Calculated properties

## Bi₆O₈S [R-3], external pressure of 7.5 GPa
PBEsol results
average volume per atom: 15.5 Å3/atom

## VWZn [P3m1], -2% biaxial strain in the (11-20) plane
r2SCAN results
out-of-plane strain normal to (11-20): 1.517 %

## NaFeH3 [P63/mmc], spins 90° spiral
HSE06 results
calculated bandgap: 3.04 eV

## Pb5CdSe6 [P-3m1], at 2 GPa
HSE06 results
lattice constant a: 4.258 angstrom
c lattice constant: 20.83 angstrom
ρ_calc: 8.239 g/cm3
average nearest-neighbour interatomic distance: 2.994 angstrom
average Se-site bond length (6 nearest neighbors): 3.011 angstrom

## VNbGe2 [P-6m2], at 5 GPa
v2-sregTM results
D(E) averaged from about 0.2 eV below to about 0.2 eV above E_F: 0.607 states/eV per atom
mean carrier speed at the Fermi energy: 2.618 10⁵ m/s
spin polarization P close to the Fermi level: 37.03 %
largest local spin magnetic moment μ_spin: 1.654 Bohr magnetons

## Hf2PtS6 [R-3]
TASK results
remark: doubtful
hole conductivity effective mass (directional harmonic mean): 0.662 m0

## Ti4AlN3 [P63/mmc], +1.8% shear strain between [1-100] and [11-20]
HISS results
elastic strain energy: 2.147 meV atom⁻¹
τ_shear: 3.000 GPa

## CF₄ [Fdd2]
PBE0 results
calculated smallest direct gap: 12.56 eV